{"formula": "NbRu₂Pt", "sg": "#123", "case": "applied [100]–[001] shear of +1.12%", "xc": "DFT (PBEsol)", "remark": "without LO-TO splitting", "highest zone-center phonon [cm⁻¹]": 211}
{"formula": "Hf₂S₃Se", "sg": "#6", "xc": "rVV10", "formation energy [eV per atom]": -1.59}
{"formula": "CdSn₃O₄", "sg": "#38", "case": "+2% equibiaxial strain in (001), other strain components zero", "xc": "v2-sregTM", "density of states within about 0.2 eV of the Fermi level [states/eV per atom]": 0.041}
{"formula": "CaMg5Se6", "sg": "C2/m", "xc": "r²SCAN+rVV10", "volume [Å³ per atom]": 21.2}
{"formula": "B₄N₃P", "sg": "#8", "case": "ε_biax = -0.5% in the (001) plane", "xc": "DFT (PBEsol)", "energy relative to the unstrained cell [meV/atom]": 0.834, "mean in-plane stress, positive in tension [GPa]": -3.567}
{"formula": "Pb₂Sb₂O₄BrCl", "sg": "#38", "case": "-0.8% strain applied along the [001] axis", "xc": "sX-LDA", "theoretical smallest direct gap [eV]": 2.499}
{"formula": "WTa2S5Te", "sg": "Cm", "xc": "HSE06+D3(BJ)", "remark": "doubtful", "theoretical smallest direct gap [eV]": 0.366}
{"formula": "ZnSnPAs", "sg": "R3m", "xc": "DFT (LDA)", "theoretical band gap [eV]": 0.00}